First-principles data

## YScIn₂N₄ in No. 99, Sn-on-In substitution (Sn_In) (site 1 of 2), 1 of 8 replaced
SCAN+rVV10 results
calculated widest DOS gap near the Fermi level E_F: 0.967 eV
calculated HOMO-LUMO energy gap ΔE_HL: 0.000 eV